Simulation summary

1. TiMo2CrB4 (Amm2), +2% biaxial strain in the (100) plane, other dimensions held: PBE calculated band gap 0.00 eV
2. defect chalcopyrite zinc aluminum selenide, -2% uniaxial strain along [001]: HSE06@PBE calculated band gap 3.00 eV [measured: unstrained ZnAl2Se4 (I-4): band gap = 3.5 eV (single crystal, 298 K)]
3. ZrMoNi₆ (Pmm2): PBE calculated band gap 0.00 eV
4. huebnerite manganese tungstate, +3% biaxial strain in the (100) plane: PBE calculated band gap 0.79 eV
5. RuCo₂Si₆ (P-3m1), +3% uniaxial strain along [0001]: TPSS calculated band gap 0.00 eV
6. BN (Fmm2): GFN1-xTB (tight binding) calculated band gap 3.79 eV [measured: BN (phase not stated): band gap = 6.4 eV (300 K, indirect)]
7. cubic zinc selenide, at 3 GPa: GW (G0W0@PBE) calculated band gap 2.33 eV [measured: ZnSe (zincblende, F-43m) at ambient pressure: band gap = 2.7 eV (298 K)]
8. SrSi₂Ge (P4/mmm), at 0.5 GPa: PBE calculated band gap 0.00 eV
9. TaO2F (P4/mmm), -1.2% uniaxial strain along [001]: HSE06@PBE calculated band gap 3.36 eV [measured: unstrained TaO2F (Pm-3m): optical gap = 4.1 eV (powder, diffuse reflectance)]
10. alpha-tin monoxide (P4/nmm): PBE+D3 calculated band gap 0.20 eV [measured: band gap = 0.7 eV (indirect, optical absorption)]
11. NbW₃S₈ (Pmm2), +3.6% biaxial strain in the (010) plane: GFN1-xTB (tight binding) calculated band gap 0.00 eV
12. Al₂Se₂Te (R3m): vdW-DF-cx calculated band gap 0.00 eV
13. As2Se3 (C2/m), on the lattice of As2Te3: HSE06 calculated band gap 0.65 eV [measured: unstrained As2Se3 (amorphous): optical gap = 1.76 eV (298 K, Tauc gap)]
14. β-TiPt: AM05+SOC calculated band gap 0.00 eV
15. Cs₅RbCl₆ (P2/m): HSE06 calculated band gap 6.30 eV
16. GaAlNSb (R3m): PBE+D3(BJ) calculated band gap 0.00 eV
17. W₂S₃Se, 2D slab, +1% uniaxial strain in its plane, at right angles to a shortest lattice vector: optB88-vdW calculated band gap 1.84 eV
18. TiNbC₂ (P4/mmm), +1.5% biaxial strain in the (001) plane: PBEsol calculated band gap 0.00 eV
19. Co₂PtSi₆ (Immm), on the lattice of Co2NiSi6: LDA calculated band gap 0.00 eV
20. B4 zinc oxide: PBE0@PBE calculated band gap 3.17 eV [measured: band gap = 3.35 eV (300 K)]
21. NaLaBi (I4/mmm): LAK calculated band gap 0.00 eV
22. Cd₂SSe (P3m1): GW (G0W0@PBEsol) calculated band gap 1.47 eV
23. ScGa₃Al₄N₈ (Cm): PBEsol0 calculated band gap 5.04 eV
24. EuPbS2 (R-3m): PBE calculated band gap 0.00 eV
25. Al₂PAs (R3m): HSE06 calculated band gap 2.12 eV
26. Ni3Al4 (C2/m), -1% uniaxial strain along [010]: PBE+rVV10L calculated band gap 0.00 eV
27. B2 cobalt aluminide (Pm-3m), +4.5% uniaxial strain along [111]: PBEsol calculated band gap 0.00 eV [measured: unstrained CoAl (Pm-3m): band gap = 0 eV (metallic, no gap)]
28. zinc indium selenide (Aem2): HSE06@PBE calculated band gap 1.74 eV [measured: ZnIn2Se4 (phase not stated): band gap = 1.82 eV (one of three discrepant reported values)]
29. Ge₂SeTe (P2₁/m), +1.2% shear strain between [010] and [100]: HSE06@PBE calculated band gap 0.52 eV
30. ThReB₄ (Cmmm), -1% biaxial strain in the (001) plane: r2SCAN calculated band gap 0.00 eV
31. In₂SeS (Pmn2₁), at 4 GPa: PBE calculated band gap 0.28 eV
32. scheelite strontium tungstate, +1.2% uniaxial strain along [001]: HSE06@PBE calculated band gap 6.23 eV